First-principles data

- IrO2 (P42/mnm, no. 136), F bound to the O vacancy: r²SCAN+rVV10 on rescaled r²SCAN geometries (remark: not checked against measurements) common logarithm of the vacancy content per matrix atom that puts half of the F in F–vacancy complexes at 100 °C -71.6, common logarithm of the vacancy content per matrix atom that puts half of the F in F–vacancy complexes at 400 °C -39.7, common logarithm of the vacancy content per matrix atom that puts half of the F in F–vacancy complexes at 800 °C -24.9
- TaN (P-6m2, no. 187), F bound to the Ta vacancy: RPBE on rescaled r²SCAN geometries (remark: not checked against measurements) common logarithm of the vacancy content per matrix atom that puts half of the F in F–vacancy complexes at 100 °C -47.2, common logarithm of the vacancy content per matrix atom that puts half of the F in F–vacancy complexes at 400 °C -26.6, common logarithm of the vacancy content per matrix atom that puts half of the F in F–vacancy complexes at 800 °C -17.0
- IrAl (Pm-3m, no. 221), F bound to the Ir vacancy: RPBE on rescaled r²SCAN geometries (remark: not checked against measurements; the real crystal is probably full of vacancies, unlike this ideal one) common logarithm of the vacancy content per matrix atom that puts half of the F in F–vacancy complexes at 100 °C -46.3, common logarithm of the vacancy content per matrix atom that puts half of the F in F–vacancy complexes at 400 °C -26.2, common logarithm of the vacancy content per matrix atom that puts half of the F in F–vacancy complexes at 800 °C -16.8
- NiAl (Pm-3m), F trapped at a vacancy of Ni: DFT-r2SCAN (remark: not checked against measurements) common logarithm of the vacancy content per matrix atom that puts half of the F in F–vacancy complexes at 100 °C -28.0, common logarithm of the vacancy content per matrix atom that puts half of the F in F–vacancy complexes at 400 °C -15.9, common logarithm of the vacancy content per matrix atom that puts half of the F in F–vacancy complexes at 800 °C -10.3